| Crystal | Space group | Case | Method | Remark | Segregation energy at the site closest to the fault plane (negative = bound) [eV] | Segregation energy at the lowest-energy site near the fault (negative = bound) [eV] |
|---|---|---|---|---|---|---|
| Ti (titanium) | P6_3/mmc | Ru replacing Ti at the peak of the γ-surface path for a 1/3[-12-10] displacement on (10-10) | PBEsol on r2SCAN geometries | not checked against measurements; a lower structure may be missing | -0.335 | -0.549 |